Simulation summary

At the HSE06 + Boltzmann transport with a constant relaxation time level, Mg2Pd (Fd-3m) (r2SCAN structure) (remark: the same calculation in r2SCAN missed its lab check on Hall coefficients for a constant mean free path) shows an ordinary weak-field Hall coefficient at 295 K (negative if electron-like) of -2.84 ×10⁻¹⁰ m³/C.
At the HSE06 + Boltzmann transport with a constant mean free path level, Ta2NiSe7 (C2/m) (r2SCAN structure, axes b < a < c) (remark: the same calculation in r2SCAN missed its lab check; without dispersion, so weakly bound layers or chains may lie too far apart; its Fermi surface is small, so slight doping could change this greatly; so anisotropic that a polycrystal's value can lie far from the mean) shows an ordinary weak-field Hall coefficient at 295 K (negative if electron-like) (averaged over directions) of 98.9 ×10⁻¹⁰ m³/C.